Calculated properties

Calculations on antipolar orthorhombic (Pbca) ZrO2 with Al on 12.5% of the cation sites and compensating vacancies on 3.12% of the O sites, with the dopants clustered on neighbouring sites (stress-free, Zr28Al4O62 cell) with LDA (remark: not checked against measurements) yield an E − E_Pca2_1 of -6.1 meV per formula unit.